rev-vdW-DF2 predicts that the band of the O-H stretch of hydrogen-bonded OH bonded to Si (the lower in wavenumber of 2 such; one mode per cell) at the reacting site after the step O-SiMe3* + ZrCp(NMe2)3 → O-Zr(C5H5)(NMe2)2* + SiMe3(NMe2) (earlier: SiMe3(NMe2) binds at O-H and loses NMe2 as HNMe2) on α-cristobalite SiO2(101) with 4.9 single silanols per nm² (1.6 nm² cell) (remark: the product may have lower forms) has a bond length averaged over the stretching bonds of 1.041 angstrom. rev-vdW-DF2 predicts that the band of the C-C stretch of CH3 bonded to C (2 modes per cell) at the reacting site after the step ZnEt2 → ZnEt* + Et* on bare Ru(0001) (1.0 nm² cell) (remark: the product may have lower forms) has a bond length averaged over the stretching bonds of 1.535 angstrom. GGA-PBEsol gives the band of the antisymmetric Si-C stretch of C bonded to four Si (mixed with the rock of SiH3 bonded to C; the lower in wavenumber of 2 such; 2 modes per cell) at the reacting site after the step Si2H6(g) → SiH3* + SiH3* (at the two atoms of one dimer (bare Si and bare C)) on (001) face of silicon (2×1 structure, rest of the surface covered with H) (supercell cross-section 2.4 nm²) (remark: the product may have lower forms) a bond length averaged over the stretching bonds of 1.969 angstrom.